| Formula | Symmetry | System | Method | Remark | Result |
|---|---|---|---|---|---|
| monoclinic HfO2 | P21/c | La on Hf's site, net spin 2 μB at charge +1 and 1 μB at charge 0 | DD-r2SCAN | the same atoms are lower as another defect | mass-weighted displacement ΔQ between the charge states (+1/0) 2.90 amu^½ Å; largest displacement of an atom between the charge states (+1/0) 0.33 Å |
| β-Si3N4 | P63/m | N on Si's site, net spin 0 μB at charge -3 and 1 μB at charge -4, in a metastable form at charge -3 | r2SCAN | one charge is never the lowest (negative U); the same atoms are lower as another defect; an unsure charge correction | mass-weighted displacement ΔQ between the charge states (-3/-4) 3.79 amu^½ Å; largest displacement of an atom between the charge states (-3/-4) 0.66 Å |
| c-Si | - | interstitial Au atom, net spin 1 μB at charge 0 and 0 μB at charge -1, in a metastable form at charge -1 | r2SCAN | one charge is never the lowest (negative U); one charge would lose its carrier to a band | mass-weighted displacement ΔQ between the charge states (0/-1) 0.23 amu^½ Å; largest displacement of an atom between the charge states (0/-1) 0.01 Å |
| 4H-SiC | P63mc | interstitial Rh, net spin 1 μB at charge 0 and 0 μB at charge -1 | r2SCAN | - | mass-weighted displacement ΔQ between the charge states (0/-1) 3.85 amu^½ Å; largest displacement of an atom between the charge states (0/-1) 0.38 Å |
| low quartz (SiO$_{2}$) | - | pair made of a vacant O site and a vacant Si site, net spin 0 μB at charge +2 and 1 μB at charge +1, in a metastable form at charge +2 | DD-r2SCAN | a lower electronic state was found; it has rearranged away from the named sites; one charge is never the lowest (negative U); an unsure charge correction | mass-weighted displacement ΔQ between the charge states (+2/+1) 19.31 amu^½ Å; largest displacement of an atom between the charge states (+2/+1) 1.38 Å |